Computed values

According to PBEsol, AgCd₂InSe₄ (space group Cm) has a G_H of 14.14 GPa, a VRH Young's modulus of 38.73 GPa, a ν_VRH of 0.369, a speed of sound (longitudinal, polycrystalline) of 3.456 km/s, a transverse elastic wave velocity in the polycrystal of 1.572 km/s and an elastic-constant Debye temperature T_D of 174.4 K. According to SevenNet-l3i5 (machine-learned potential), Nb₈In (space group Fmmm) has a G_H of 16.32 GPa, a VRH Young's modulus of 47.36 GPa, a ν_VRH of 0.451, a speed of sound (longitudinal, polycrystalline) of 4.660 km/s, a transverse elastic wave velocity in the polycrystal of 1.390 km/s and an elastic-constant Debye temperature T_D of 177.6 K. According to PET-OMAD-S (machine-learned potential), Au₃Sn (space group Pmmn) has a G_H of 20.20 GPa, a VRH Young's modulus of 57.30 GPa, a ν_VRH of 0.419, a speed of sound (longitudinal, polycrystalline) of 3.004 km/s, a transverse elastic wave velocity in the polycrystal of 1.124 km/s and an elastic-constant Debye temperature T_D of 143.8 K. According to PET-OMAD-S (machine-learned potential), BaCuP (space group P-6m2) has a G_H of 33.70 GPa, a VRH Young's modulus of 85.02 GPa, a stiffness matrix element C11 of 114.8 GPa, a stiffness matrix element C12 of 36.24 GPa, a stiffness matrix element C13 of 33.77 GPa and a stiffness matrix element C33 of 99.05 GPa. At the LDA level, KLaSe₂ (space group P6₃/mmc) shows a G_H of 21.57 GPa, a VRH Young's modulus of 54.49 GPa, a stiffness matrix element C11 of 72.88 GPa, a stiffness matrix element C12 of 26.74 GPa and a stiffness matrix element C13 of 23.15 GPa. At the PBEsol level, Cd₃ZnSTe₃ (space group P3m1) shows a G_H of 16.12 GPa, a VRH Young's modulus of 43.31 GPa, a stiffness matrix element C11 of 67.97 GPa, a stiffness matrix element C12 of 36.41 GPa and a stiffness matrix element C13 of 31.11 GPa. At the LDA level, HfRuIrAl (space group F-43m) shows a G_H of 124.9 GPa, a VRH Young's modulus of 320.1 GPa, a stiffness matrix element C11 of 415.7 GPa, a stiffness matrix element C12 of 158.6 GPa, a stiffness matrix element C44 of 122.5 GPa and a ν_VRH of 0.282. According to SevenNet-0 (machine-learned potential), CaSnSeO₆ (space group P312) has a G_H of 44.60 GPa, a VRH Young's modulus of 116.0 GPa, a stiffness matrix element C11 of 217.9 GPa, a stiffness matrix element C12 of 110.2 GPa, a stiffness matrix element C13 of 48.47 GPa and a stiffness matrix element C33 of 106.7 GPa. At the PET-OMAD-S (machine-learned potential) level, Ru₂CuAg (space group Pmmm) shows a G_H of 55.92 GPa, a VRH Young's modulus of 153.2 GPa, a ν_VRH of 0.370, a speed of sound (longitudinal, polycrystalline) of 4.921 km/s, a transverse elastic wave velocity in the polycrystal of 2.235 km/s and an elastic-constant Debye temperature T_D of 312.4 K. According to PET-OMat-S (machine-learned potential), Ni₂AgSn₂ (space group P3m1) has a G_H of 39.89 GPa, a VRH Young's modulus of 106.5 GPa, a stiffness matrix element C11 of 162.7 GPa, a stiffness matrix element C12 of 93.85 GPa, a stiffness matrix element C13 of 70.47 GPa and a stiffness matrix element C33 of 171.2 GPa. At the PBEsol level, CdPb₂SSe₂ (space group Cmc2₁) shows a G_H of 19.73 GPa, a VRH Young's modulus of 50.62 GPa, a highest phonon frequency at q = 0 for the cell used in the calculation of 244.0 cm-1, a ν_VRH of 0.283, a speed of sound (longitudinal, polycrystalline) of 2.968 km/s and a transverse elastic wave velocity in the polycrystal of 1.633 km/s. At the SOGGA level, CuIn₂BiSe₂ (space group I-4m2) shows a G_H of 14.42 GPa, a VRH Young's modulus of 39.64 GPa, a stiffness matrix element C11 of 80.19 GPa, a stiffness matrix element C12 of 37.33 GPa, a stiffness matrix element C13 of 45.60 GPa and a stiffness matrix element C33 of 58.34 GPa. At the HSE06 level, Sr₂PbSnO (space group P4/mmm) shows a G_H of 28.11 GPa, a VRH Young's modulus of 71.02 GPa, a ν_VRH of 0.263, a speed of sound (longitudinal, polycrystalline) of 3.661 km/s, a transverse elastic wave velocity in the polycrystal of 2.076 km/s and an elastic-constant Debye temperature T_D of 231.0 K. According to PBEsol, Na₂SbInTe₄ (space group P2/m) has a G_H of 17.03 GPa, a VRH Young's modulus of 43.25 GPa, a ν_VRH of 0.270, a speed of sound (longitudinal, polycrystalline) of 3.149 km/s, a transverse elastic wave velocity in the polycrystal of 1.768 km/s and an elastic-constant Debye temperature T_D of 188.1 K. At the PET-OMat-S (machine-learned potential) level, Ta₄WRe (space group P4/mmm) shows a G_H of 83.85 GPa, a VRH Young's modulus of 224.1 GPa, a stiffness matrix element C11 of 354.7 GPa, a stiffness matrix element C12 of 170.6 GPa, a stiffness matrix element C13 of 171.9 GPa and a stiffness matrix element C33 of 320.5 GPa. At the HSE06 level, Sr₂Mg₂SiGe (space group P4mm) shows a G_H of 33.85 GPa, a VRH Young's modulus of 80.77 GPa, a stiffness matrix element C11 of 98.47 GPa, a stiffness matrix element C12 of 11.03 GPa, a stiffness matrix element C13 of 26.95 GPa and a stiffness matrix element C33 of 69.17 GPa. According to MACE-MPA-0 (machine-learned potential), MgLu3O (space group Pm-3m) has a G_H of 37.32 GPa, a VRH Young's modulus of 97.01 GPa, a stiffness matrix element C11 of 109.3 GPa, a stiffness matrix element C12 of 66.53 GPa, a stiffness matrix element C44 of 54.17 GPa and a ν_VRH of 0.300. At the PET-OMAD-S (machine-learned potential) level, Pt3Pd3GeSi2 (space group P-62m) shows a G_H of 43.61 GPa, a VRH Young's modulus of 121.9 GPa, a stiffness matrix element C11 of 264.0 GPa, a stiffness matrix element C12 of 191.3 GPa, a stiffness matrix element C13 of 176.3 GPa and a stiffness matrix element C33 of 201.1 GPa. At the PET-OMAD-S (machine-learned potential) level, HfTiN₂O (space group I4mm) shows a G_H of 39.67 GPa, a VRH Young's modulus of 110.1 GPa, a stiffness matrix element C11 of 202.4 GPa, a stiffness matrix element C12 of 146.3 GPa, a stiffness matrix element C13 of 132.5 GPa and a stiffness matrix element C33 of 253.3 GPa. According to EAM (force field), TiTaW₂Mo₄ (space group P4/mmm) has a G_H of 108.7 GPa, a VRH Young's modulus of 285.1 GPa, a stiffness matrix element C11 of 401.7 GPa, a stiffness matrix element C12 of 172.0 GPa, a stiffness matrix element C13 of 185.1 GPa and a stiffness matrix element C33 of 385.3 GPa. At the PET-OMat-S (machine-learned potential) level, CaRu₂Zn₂B (space group P4/mmm) shows a G_H of 57.74 GPa, a VRH Young's modulus of 147.6 GPa, a stiffness matrix element C11 of 267.1 GPa, a stiffness matrix element C12 of 48.81 GPa, a stiffness matrix element C13 of 57.56 GPa and a stiffness matrix element C33 of 160.5 GPa. According to PBEsol, SnSiO₄ (space group C222₁) has a G_H of 15.82 GPa, a VRH Young's modulus of 31.59 GPa, a ν_VRH of -0.001, a speed of sound (longitudinal, polycrystalline) of 2.974 km/s and a transverse elastic wave velocity in the polycrystal of 2.104 km/s. At the SevenNet-0 (machine-learned potential) level, SrSc₂Te₄ (space group P2/m) shows a G_H of 14.40 GPa, a VRH Young's modulus of 37.05 GPa, a highest phonon frequency at q = 0 for the cell used in the calculation of 196.1 cm-1, a ν_VRH of 0.287, a speed of sound (longitudinal, polycrystalline) of 3.180 km/s and a transverse elastic wave velocity in the polycrystal of 1.739 km/s. At the PBEsol level, Na2Sn2O5 (space group C2/m) shows a G_H of 19.65 GPa, a VRH Young's modulus of 51.60 GPa, a ν_VRH of 0.313, a speed of sound (longitudinal, polycrystalline) of 4.195 km/s and a transverse elastic wave velocity in the polycrystal of 2.189 km/s. According to PBEsol, Al₂Se₃ (aluminum selenide) (space group Imm2) has a G_H of 19.85 GPa, a VRH Young's modulus of 49.19 GPa, a ν_VRH of 0.239, a speed of sound (longitudinal, polycrystalline) of 3.838 km/s and a transverse elastic wave velocity in the polycrystal of 2.247 km/s. At the PET-OMAD-S (machine-learned potential) level, Hf2GaZn3 (space group R-3m) shows a G_H of 74.84 GPa, a VRH Young's modulus of 185.8 GPa, a stiffness matrix element C11 of 221.1 GPa, a stiffness matrix element C12 of 73.71 GPa, a stiffness matrix element C13 of 70.39 GPa and a stiffness matrix element C33 of 205.4 GPa. According to PET-MAD-S 1.6 (machine-learned potential), CaMgSe₂ (space group R-3m) has a G_H of 37.53 GPa, a VRH Young's modulus of 92.57 GPa, a stiffness matrix element C11 of 104.9 GPa, a stiffness matrix element C12 of 33.74 GPa, a stiffness matrix element C13 of 34.17 GPa and a stiffness matrix element C33 of 106.5 GPa. According to SevenNet-l3i5 (machine-learned potential), BaCd₂AgZn (space group I4mm) has a G_H of 10.37 GPa, a VRH Young's modulus of 28.48 GPa, a stiffness matrix element C11 of 50.56 GPa, a stiffness matrix element C12 of 22.08 GPa, a stiffness matrix element C13 of 37.40 GPa and a stiffness matrix element C33 of 54.34 GPa. According to PET-OMAD-S (machine-learned potential), YZn₂Ge (space group P4/mmm) has a G_H of 49.31 GPa, a VRH Young's modulus of 122.3 GPa, a stiffness matrix element C11 of 145.4 GPa, a stiffness matrix element C12 of 62.46 GPa, a stiffness matrix element C13 of 46.56 GPa and a stiffness matrix element C33 of 112.3 GPa. According to r2SCAN, Sr₂AuSb (space group Fm-3m) has a G_H of 24.25 GPa, a VRH Young's modulus of 60.79 GPa, a stiffness matrix element C11 of 88.50 GPa, a stiffness matrix element C12 of 17.37 GPa and a stiffness matrix element C44 of 18.69 GPa. According to PET-MAD-S 1.6 (machine-learned potential), Mg₂Cd₂ZnS₅ (space group Imm2) has a G_H of 20.81 GPa, a VRH Young's modulus of 56.16 GPa, a ν_VRH of 0.349, a speed of sound (longitudinal, polycrystalline) of 4.999 km/s, a transverse elastic wave velocity in the polycrystal of 2.405 km/s and an elastic-constant Debye temperature T_D of 282.9 K. At the PET-OMat-S (machine-learned potential) level, PbCaS₂ (space group R-3m) shows a G_H of 31.60 GPa, a VRH Young's modulus of 79.18 GPa, a stiffness matrix element C11 of 88.90 GPa, a stiffness matrix element C12 of 26.73 GPa, a stiffness matrix element C13 of 40.08 GPa and a stiffness matrix element C33 of 91.13 GPa.